{"formula": "In", "sg": "I4/mmm", "case": "r2SCAN structure", "xc": "HSE06", "vF (Fermi-surface average) [×10⁵ m/s]": 18.3}
{"formula": "tetragonal Pt₂CdZn", "sg": "P4/mmm", "case": "cell and coordinates from the r²SCAN meta-GGA", "xc": "HSE06", "vF (Fermi-surface average) [×10⁵ m/s]": 14.1}
{"formula": "hexagonal Lu₂Ni₁₂P₇", "sg": "P6̄", "case": "cell and coordinates from the r²SCAN meta-GGA", "xc": "HSE06", "vF (Fermi-surface average) [×10⁵ m/s]": 3.43}
{"formula": "Zr₂InC MAX phase", "case": "cell and coordinates from the r²SCAN meta-GGA", "xc": "r2SCAN", "vF (Fermi-surface average) [×10⁵ m/s]": 6.51}